Calculated properties

zirconium tantalum titanium silicide (ZrTaTi2Si4) [Pmm2, no. 25], at 12 GPa by revTPSS → DOS near E_F (about ±0.2 eV) 0.486 states/eV per atom